Computed values

PBE0-1/3 run on Hg₅O₄Cl₂ in Ibam, neutral native O interstitial, supercell of 44 atoms finished: calculated largest energy gap near the Fermi level = 2.813 eV, calculated ε(lowest unoccupied) − ε(highest occupied) = 2.813 eV
SOGGA run on Ag₃PTe₄(1 0 0) surface in Pmn2₁, 4.3 Å thin film finished: ionization potential = 4.52 eV
r2SCAN+SOC run on Sc₄IrNiCu₂ in R-3m, neutral Sc antisite on the Cu site, supercell of 32 atoms finished: D(E) averaged from about 0.4 eV below to about 0.4 eV above EF = 0.670 states/eV per atom
DFT (PBEsol) run on Fe₃CoNi(1 1 0) surface in P4mm, 5.2 Å thin film finished: D(E) averaged from about 0.2 eV below to about 0.2 eV above EF = 1.109 states/eV per atom, spin polarization near the Fermi level = -59.18 %, largest local magnetic moment (spin contribution) = 2.953 μ_B
r2SCAN meta-GGA run on RbHS in P2₁/m finished: V/N = 26.6 Å³/atom
MGGAC run on NbWB(0 0 1) surface in Cmcm, 7.9 Å thin film finished: work function = 3.88 eV
r2SCAN meta-GGA run on Cr₂₃C₆ in Fm-3m, substitutional Re impurity at the Cr site (12-fold site), sublattice concentration 1/23 finished: ΔE_sub = 0.29 eV
HSE06 hybrid DFT run on Hf₂Co₃Ge(10-10) surface in P6₃/mmc, 4.3 Å thin film (remark: doubtful: it includes the strain energy of another functional's geometry) finished: surface energy = 2.49 J/m^2